DFT results

Calculations on F-43m InSb containing 4.5×10²⁰ cm⁻³ of C_Sb defects (3.12% of Sb sites) (periodic impurity array (q = 0), undoped r2SCAN+rVV10 latt. params., w/o SOC) with TASK on r2SCAN geometries (remark: the same calculation in HSE06 missed its lab check) yield a calculated ΔE_g (undoped host, same hole density, jellium background) of 0.004 eV, an optical band gap widening (undoped host, same hole concentration, jellium background) of 0.410 eV, an optical mass of the pristine host at the same hole density with compensating jellium of 0.364 m0 and an unscreened plasma energy of the undoped host at the same hole concentration with a jellium background of 1.31 eV.
With DFT-HSE06, we obtain for Mn incorporated on the Ti sublattice in tetragonal SrTiO₃ (I4/mcm) (spin-polarized, total moment 4 μB at charge state -1 and 5 μB at charge state -2) (remark: depends on the cell's size; may include a distortion of the host itself; such values missed their lab check) a structural relaxation energy of the q = -1 state from the atomic positions of the q = -2 state of 1.33 eV, a Huang–Rhys factor on the q = -1 potential energy surface, starting from the q = -2 structure of 33, a 1D effective phonon energy ħΩ, charge -1, -1/-2 CCD of 35 meV, a 1D effective phonon energy ħΩ, charge -2, -1/-2 CCD of 35 meV and a spectral width of the emission at T = 0 K (h⁺ capture, initial q = -2) of 0.58 eV.
Calculations on a substitutional Y impurity in cubic diamond (C) (neutral charge state with 1 unpaired electron) with PBEsol (partly with r2SCAN force constants) + T-matrix (remark: not checked against measurements; leaves out scattering by the defect's spin or reorientation; from a small supercell, whose images affect the defect strongly; rough, as an atom is too loosely held to be harmonic; rough, as its distortion may be an artifact of one k-point) yield a lowest resonance frequency in phonon scattering from the phase shifts, including broad resonances of 1.5 THz.
Calculations on an ordered monolayer of the carboxylic acid C13H26O2 (R-COOH → RCOO* + ½ H2, R = dodecyl) on bare WC(0001), ending in W (3.9 molecules per nm², 2 per cell) with optB88-vdW on rev-vdW-DF2 geometries (remark: this kind of calculation missed its lab check; such changes were mostly too negative; noisy by about 0.05 eV; a carboxylate has bent over, and binds through its carbon too) yield a work-function modification Δϕ due to the coating of -1.31 eV.
With PBEsol on HSE06 geometries, we obtain for a pair made of F incorporated on the O sublattice and Cl incorporated on the O sublattice in m-ZrO₂ (charge +1, spin 1/2, on the O site with 3 Zr at a mean 2.09 Å and the O site with 3 Zr at a mean 2.09 Å, about C1 symmetry, nucleus: F with 3 Zr at 2.17 to 2.30 Å, part of the defect, 2.3 Å from the atom with the most spin) (remark: in a test radical the isotropic part was over 25% off the all-electron value) a Fermi contact hyperfine constant for ¹⁹F of 5.60 MHz and an axial component b of the fluorine-19 hyperfine interaction (A∥ = a_iso + 2b) of 12.2 MHz.
Calculations on the reaction B-C + HBr → B-Br + H-C of one molecule with one B-C bond in amorphous Si₂₈B₂₄N₅₄C₈H₁₀ cell representing SiBCN with 8 at.% H (for cleavage of one typical 1.57 Å bond between the attacked B center with 2 N and 1 C ligands and a leaving C shared by 2 B and 2 Si at 108, 113 and 114 degrees to that bond) with r2SCAN on r2SCAN+rVV10 geometries (remark: the same calculation in r2SCAN+rVV10 missed its lab check on reaction energies; the glass is a bond-switching model; this glass's gap and easiest reactions may be those of defects) yield an energy change on reaction, starting from the free gas and the gas-free glass (negative when favoured) of 2.05 eV.
Calculations on an isolated Ag atom on the clean (10-10) surface of wurtzite-phase ZnO with transition-state theory on r2SCAN+rVV10 (remark: this method missed its lab check on barriers) yield a surface-diffusion hop rate per path, second-lowest-barrier direction, 25 °C of 490000 s⁻¹, a surface-diffusion hop rate per path, second-lowest-barrier direction, 100 °C of 9.8e+06 s⁻¹, a surface-diffusion hop rate per path, second-lowest-barrier direction, 250 °C of 3e+08 s⁻¹ and a surface-diffusion hop rate per path, second-lowest-barrier direction, 400 °C of 2e+09 s⁻¹.
With DFT-PBEsol, we obtain for the clean TaC(100) surface with an adsorbed Pd_4 cluster (unreacted with the surface) (remark: the same calculation in r2SCAN+rVV10 missed its lab check) a ΔE(upright or heaped − flat-lying) of 0.70 eV.